Simulation summary

Formula & Case & Method & Remark & log10 of the reactive sticking coefficient at 250 °C \\
\hline
bare TiN(100) & reaction Ru(EtCp)2 → C14H17Ru* + H* (by C-H scission, on the surface's metal atoms; Ru(EtCp)2 = bis(ethylcyclopentadienyl)ruthenium) at a full inhibitor layer of octylphosphonic acid (bound by OctPO3H2 → PC8H18O3* + ½ H2; 5.0 per nm²), 1.78 nm² cell, gas at 10 Pa & transition-state theory on optB88-vdW//r2SCAN+rVV10 & not checked against measurements; from a constrained structure, not a true saddle; with estimated vibrations & -30.5 \\